First-principles data

4H-SiC [P63mc], Ti on Si's site next to interstitial O, 4H polytype, charge -2, Cs symmetry, atom: the defect's O, with 3 Si and 1 Ti as neighbours; DFT (r2SCAN); on-site force constant (stiffest axis, with all other atoms held): 27.1 eV/Å²; on-site force constant (middle axis, with all other atoms held): 21.7 eV/Å²; on-site force constant (softest axis, with all other atoms held): 19.5 eV/Å²
B4 ZnO, C-on-O substitution, charge 0, Cs symmetry, atom: the defect's C, with 4 Zn as neighbours; DFT (r2SCAN); on-site force constant (stiffest axis, with all other atoms held): 14.2 eV/Å²; on-site force constant (middle axis, with all other atoms held): 8.49 eV/Å²; on-site force constant (softest axis, with all other atoms held): 8.28 eV/Å²
bixbyite In2O3 [Ia-3], C on O's site, charge +2, C1 symmetry, atom: the defect's C, with 2 O and 2 In as neighbours; DFT (r2SCAN); on-site force constant (stiffest axis, with all other atoms held): 60.8 eV/Å²; on-site force constant (middle axis, with all other atoms held): 47.4 eV/Å²; on-site force constant (softest axis, with all other atoms held): 9.13 eV/Å²
monoclinic ZrO2 [P2_1/c], defect pair of the O self-interstitial and a Hf-on-Zr substitution, charge +2, C1 symmetry, atom: the defect's O, with 2 O and 2 Zr as neighbours; DFT (r2SCAN); on-site force constant (stiffest axis, with all other atoms held): 24.1 eV/Å²; on-site force constant (middle axis, with all other atoms held): 14.6 eV/Å²; on-site force constant (softest axis, with all other atoms held): 6.94 eV/Å²